## SnRb2O2 (P212121, No. 19)
r²SCAN+rVV10 results
net magnetic moment: 0.00 μB/atom

## Lu2SeS2 (Immm, No. 71)
HSEsol results
net magnetic moment: 0.00 μB/atom

## niobium oxynitride (Pmmn, No. 59)
GGA-PBE results
net magnetic moment: 0.00 μB/atom

## Bi3O4I (P4/mmm)
r²SCAN+rVV10 results
net magnetic moment: 0.00 μB/atom

## CrSr3SbO7 (I4mm, No. 107)
r²SCAN+U results
net magnetic moment: 0.00 μB/atom

## In2Au4K (I4/mcm, No. 140)
GGA-PBE results
net magnetic moment: 0.00 μB/atom

## lithium hexafluoroaluminate (R3, No. 146)
PBE0 results
net magnetic moment: 0.00 μB/atom

## CuCl (Pa-3)
r²SCAN results
net magnetic moment: 0.00 μB/atom

## SnHfO4 (P2/c, No. 13)
r²SCANh results
net magnetic moment: 0.00 μB/atom

## CoCs3F6 (C2/m, No. 12)
r²SCAN+U results
remark: the magnetic order is undecided
net magnetic moment: 0.40 μB/atom

## ScMnLi3O5 (C2/m, No. 12)
r²SCAN results
net magnetic moment: 0.00 μB/atom

## LuMg2TaN4 (C2)
r²SCAN results
net magnetic moment: 0.00 μB/atom

## GaFeMn2C (P4/mmm, No. 123)
GGA-PBE results
net magnetic moment: 0.70 μB/atom

## ordered AgSn0.5Si0.5Se2 (I222, No. 23)
r²SCAN+rVV10 results
net magnetic moment: 0.00 μB/atom

## CaCrO2 (P2/c)
GGA-PBE results
net magnetic moment: 0.00 μB/atom

## BaCr2Cl6 (Cmcm)
GGA-PBE results
net magnetic moment: 0.89 μB/atom